DFT results

r2SCAN predicts that VCu2Zn [P4/mmm] has a largest site-resolved magnetic moment of 1.50 Bohr magnetons, a net magnetization of 0.00 T, a modulus of the electron spin polarization P(E_F) of 0.00 % and an energy of the lowest non-ferromagnetic order relative to the ferromagnetic state of -144 meV per magnetic atom.

r2SCAN+U predicts that YNiCoO4 [P21/c] has a largest site-resolved magnetic moment of 1.65 Bohr magnetons, a net magnetization of 0.00 T and an energy of the lowest non-ferromagnetic order relative to the ferromagnetic state of -17 meV per magnetic atom.

r2SCAN+U predicts that CuMn(CO3)2 [P21/c] (remark: the magnetic order is undecided) has a largest site-resolved magnetic moment of 4.27 Bohr magnetons, a net magnetization of 0.00 T and an energy of the lowest non-ferromagnetic order relative to the ferromagnetic state of -15 meV per magnetic atom.

r2SCAN gives Sr3La3CoPd5As6 [P31m] (remark: the magnetic order is undecided) a largest site-resolved magnetic moment of 1.77 Bohr magnetons, a net magnetization of 0.05 T, a modulus of the electron spin polarization P(E_F) of 15 % and an energy of the lowest non-ferromagnetic order relative to the ferromagnetic state of 0.0 meV per magnetic atom.

r2SCAN gives Nb15Fe16Sb16 [P-42m] (remark: the magnetic order is undecided) a largest site-resolved magnetic moment of 1.55 Bohr magnetons, a net magnetization of 0.00 T, a modulus of the electron spin polarization P(E_F) of 0.00 % and an energy of the lowest non-ferromagnetic order relative to the ferromagnetic state of -20 meV per magnetic atom.

r2SCAN predicts that NiFe2CrO6 [R3] has a largest site-resolved magnetic moment of 3.74 Bohr magnetons, a net magnetization of 0.00 T, a modulus of the electron spin polarization P(E_F) of 100 % and an energy of the lowest non-ferromagnetic order relative to the ferromagnetic state of -174 meV per magnetic atom.

r2SCAN+U gives SrCo2GeO6 [P21/c] a largest site-resolved magnetic moment of 2.87 Bohr magnetons, a net magnetization of 0.00 T and an energy of the lowest non-ferromagnetic order relative to the ferromagnetic state of -213 meV per magnetic atom.

r2SCAN+U predicts that MgMo2O4 [P2/m] has a largest site-resolved magnetic moment of 1.71 Bohr magnetons and a net magnetization of 0.00 T.

r2SCAN+U predicts that Cs4BiCu6SbF22 [Cm] (remark: the magnetic order is undecided) has a largest site-resolved magnetic moment of 0.81 Bohr magnetons, a net magnetization of 0.04 T and an energy of the lowest non-ferromagnetic order relative to the ferromagnetic state of -22 meV per magnetic atom.

HSE06 gives Y2Mn2O5 [Pnma] a largest site-resolved magnetic moment of 4.03 Bohr magnetons, a net magnetization of 0.00 T and an energy of the lowest non-ferromagnetic order relative to the ferromagnetic state of -112 meV per magnetic atom.

r2SCAN predicts that Mn2CoGa2 [I4/mmm] has a largest site-resolved magnetic moment of 3.54 Bohr magnetons, a net magnetization of 1.10 T, a modulus of the electron spin polarization P(E_F) of 7 % and an energy of the lowest non-ferromagnetic order relative to the ferromagnetic state of 17 meV per magnetic atom.

r2SCAN predicts that Ti3Mn2FeN [F-43m] (remark: the magnetic order is undecided) has a largest site-resolved magnetic moment of 2.66 Bohr magnetons, a net magnetization of 0.00 T, a modulus of the electron spin polarization P(E_F) of 0.00 % and an energy of the lowest non-ferromagnetic order relative to the ferromagnetic state of -11 meV per magnetic atom.